Simulation summary

With r²SCAN, we obtain for WPt₂Cu in P4/mmm a cell parameter a of 2.784 Å, a c of 7.443 Å, a crystal density of 18.36 g/cm3 and a mean nearest-neighbor separation of 2.692 Å. Calculations on SrNbNO2 in P4mm with r²SCAN yield a cell parameter a of 3.934 Å, a c of 4.535 Å, a crystal density of 5.359 g/cm3, a mean nearest-neighbor separation of 2.050 Å and an average distance from Sr to its 8 nearest neighbors of 2.731 Å. With r²SCAN, we obtain for SiSn in P-6m2 a cell parameter a of 4.231 Å, a c of 6.994 Å, a crystal density of 4.496 g/cm3 and a mean nearest-neighbor separation of 2.485 Å. Calculations on Au2N2C2SO in Pm (+2% biaxial strain in the (001) plane) with HSE06+D3 yield a cell parameter a of 3.692 Å, a lattice parameter b of 6.586 Å, a c of 6.455 Å, a crystal density of 5.252 g/cm3, a mean nearest-neighbor separation of 1.447 Å and a shortest S–neighbor distance in the first coordination shell of 1.555 Å. With r²SCAN, we obtain for Hf₅Ni₃ in P4/mmm a cell parameter a of 3.163 Å, a c of 13.88 Å, a crystal density of 12.78 g/cm3 and a mean nearest-neighbor separation of 2.748 Å. Calculations on AlGe₂Sb in I4̄2d with HSE06 yield a cell parameter a of 5.946 Å, a c of 11.97 Å, a crystal density of 4.613 g/cm3, a mean nearest-neighbor separation of 2.543 Å, a shortest Ge–neighbor distance in the first coordination shell of 2.503 Å and a maximum distance from Ge to its first-shell neighbors of 2.664 Å. Calculations on Nb₃Cu₂ in I4/mmm with r²SCAN yield a cell parameter a of 3.290 Å, a c of 14.46 Å, a crystal density of 8.612 g/cm3, a mean nearest-neighbor separation of 2.679 Å and an average distance from Cu to its 14 nearest neighbors of 2.880 Å. Calculations on IrAgCu₃ in Cm (biaxial ε_∥ = +2.4%, (001) plane) with r²SCAN yield a cell parameter a of 4.753 Å, a lattice parameter b of 2.745 Å, a c of 10.63 Å, a crystal density of 11.88 g/cm3, a mean nearest-neighbor separation of 2.584 Å and a shortest Ag–neighbor distance in the first coordination shell of 2.715 Å.